DFT results

Within GGA-PBEsol, Ru5Ta in Cmmm, orthorhombic (at the lattice parameters of TaNi5) is found to have a density of states within about 0.2 eV of the Fermi level of 0.759 states/eV per atom. AsNNbTa in Pmm2, orthorhombic was studied in SCAN, where its density of states within about 0.2 eV of the Fermi level equals 0.107 states/eV per atom. Within HSE06, ordered Ba0.5Sr1.5Zn in P4mm, tetragonal (+2% [001] uniaxial strain, lateral dimensions fixed) is found to have a density of states within about 0.2 eV of the Fermi level of 0.836 states/eV per atom, an energy relative to the unstrained cell of 1.437 meV/atom and a uniaxial stress, positive in tension of 0.589 GPa. Within GGA-PBEsol, antiperovskite La3AlN in Pm-3m is found to have a density of states within about 0.2 eV of the Fermi level of 0.543 states/eV per atom. Within AM05+SOC, WC-type molybdenum mononitride in P-6m2, hexagonal is found to have a density of states within about 0.2 eV of the Fermi level of 0.547 states/eV per atom. AgPdTi4 in Cmmm, orthorhombic was studied in r²SCAN+rVV10, where its density of states within about 0.2 eV of the Fermi level equals 0.518 states/eV per atom. As measured, unstrained MnNi3 (Pm-3m) has an ordered moment of 3.15 μB (for Mn, atomically ordered alloy, approximate value). L12 MnNi3 in Pm-3m, cubic (-1% uniaxial deformation along [110]) was studied in HSE06, where its density of states within about 0.2 eV of the Fermi level equals 0.304 states/eV per atom, its spin polarisation near the Fermi level equals -22.48 %, its largest spin moment on one atom equals 3.938 μB, its energy relative to the unstrained cell equals 0.623 meV/atom and its uniaxial stress, positive in tension equals -1.978 GPa. Within HSE06, MoNbSi6Ta in P2, monoclinic is found to have a density of states within about 0.2 eV of the Fermi level of 0.194 states/eV per atom. Within r²SCAN+SOC, C3NbTa4V in P3m1, trigonal (remark: doubtful: the k-mesh, or the interpolation on it, may be too coarse) is found to have a density of states within about 0.2 eV of the Fermi level of 0.268 states/eV per atom. Within MS2, L12 TiIr3 in Pm-3m (+1% biaxial strain in the (111) plane) is found to have a density of states within about 0.2 eV of the Fermi level of 0.666 states/eV per atom, a mean Fermi velocity of 4.743 10⁵ m/s, an energy relative to the unstrained cell of 6.770 meV/atom and a mean in-plane stress, positive in tension of 7.335 GPa. SeTa3 in Pm-3n, cubic was studied in r²SCAN, where its density of states within about 0.2 eV of the Fermi level equals 0.469 states/eV per atom. Within r²SCAN, PdSi2 in I4/mcm, tetragonal (at the lattice parameters of CoSi2) is found to have a density of states within about 0.2 eV of the Fermi level of 0.210 states/eV per atom. Within r²SCAN, orthorhombic platinum silicide in Pnma, orthorhombic is found to have a density of states within about 0.2 eV of the Fermi level of 0.218 states/eV per atom. AlMgPt2 in I4/mmm, tetragonal was studied in r²SCAN+SOC, where its density of states within about 0.2 eV of the Fermi level equals 0.231 states/eV per atom and its mean Fermi velocity equals 9.830 10⁵ m/s. Within r²SCAN-L, CuNbRu2 in Fm-3m, cubic is found to have a density of states within about 0.2 eV of the Fermi level of 1.210 states/eV per atom and a mean Fermi velocity of 3.075 10⁵ m/s. AlMgRh in P-62m, hexagonal was studied in HSE06, where its density of states within about 0.2 eV of the Fermi level equals 0.302 states/eV per atom. GeMoO2 in C2/m, monoclinic was studied in LDA+SOC (remark: doubtful), where its density of states within about 0.2 eV of the Fermi level equals 0.337 states/eV per atom. Within LDA (VWN), Ni2Si2Zr in I4/mmm, tetragonal (+0.75% uniaxial deformation along [001]) is found to have a density of states within about 0.2 eV of the Fermi level of 0.596 states/eV per atom. Within r²SCAN+SOC, InY2Zn in Amm2, orthorhombic is found to have a density of states within about 0.2 eV of the Fermi level of 0.863 states/eV per atom and a mean Fermi velocity of 3.145 10⁵ m/s. PtPdAl2 in Fm-3m was studied in GGA-PBEsol, where its density of states within about 0.2 eV of the Fermi level equals 0.323 states/eV per atom, its mean Fermi velocity equals 9.886 10⁵ m/s, its shear modulus (Hill average) equals 50.42 GPa, its Young's modulus (Hill average) equals 138.8 GPa, its elastic constant C11 equals 215.1 GPa and its elastic constant C12 equals 173.9 GPa. Within r²SCAN, ordered AlAs0.4Sb0.6 in R-3m, rhombohedral is found to have a density of states within about 0.2 eV of the Fermi level of 0.376 states/eV per atom. Within r²SCAN, Al2CoY in Cmcm, orthorhombic is found to have a density of states within about 0.2 eV of the Fermi level of 0.720 states/eV per atom. Ag2LaMgZn2 in P-3m1, trigonal was studied in HSE06, where its density of states within about 0.2 eV of the Fermi level equals 0.570 states/eV per atom, its elastic constant C11 equals 113.0 GPa, its elastic constant C12 equals 50.57 GPa, its elastic constant C13 equals 37.26 GPa, its elastic constant C33 equals 86.43 GPa and its elastic constant C44 equals -1.49 GPa. HgInAt4 in I-4 was studied in LDA, where its density of states within about 0.2 eV of the Fermi level equals 0.388 states/eV per atom. Within r²SCAN-L, Hf4CuGa in I422 is found to have a density of states within about 0.2 eV of the Fermi level of 1.036 states/eV per atom. Within GGA-PBEsol, LaMgSn2 in P4/mmm, tetragonal is found to have a density of states within about 0.2 eV of the Fermi level of 0.575 states/eV per atom, a shear modulus (Hill average) of 32.74 GPa, a Young's modulus (Hill average) of 82.55 GPa, an elastic constant C11 of 87.23 GPa, an elastic constant C12 of 36.39 GPa and an elastic constant C13 of 41.70 GPa. CoGaNi2 in P4/mmm, tetragonal was studied in GGA-PBEsol, where its density of states within about 0.2 eV of the Fermi level equals 1.075 states/eV per atom, its mean Fermi velocity equals 2.078 10⁵ m/s, its spin polarisation near the Fermi level equals -68.85 %, its shear modulus (Hill average) equals 77.37 GPa, its Young's modulus (Hill average) equals 206.4 GPa and its elastic constant C11 equals 243.5 GPa. Within HISS+SOC, NbWTiC3 in P3m1 (on the lattice of NbWSiC3) is found to have a density of states within about 0.2 eV of the Fermi level of 0.255 states/eV per atom. Within vdW-DF, AlFeMn in P4/nmm, tetragonal is found to have a density of states within about 0.2 eV of the Fermi level of 0.872 states/eV per atom, a spin polarisation near the Fermi level of 22.52 % and a largest spin moment on one atom of 1.805 μB. N2TaTi in Pmmn, orthorhombic was studied in HSE06, where its density of states within about 0.2 eV of the Fermi level equals 0.266 states/eV per atom. Within r²SCAN, Sr2RuGa in R3m (at 4.5 GPa) is found to have a density of states within about 0.2 eV of the Fermi level of 0.816 states/eV per atom and a mean Fermi velocity of 3.332 10⁵ m/s. Within rVV10, NbWSSe3 in P3m1 (at 4 GPa) is found to have a density of states within about 0.2 eV of the Fermi level of 0.485 states/eV per atom.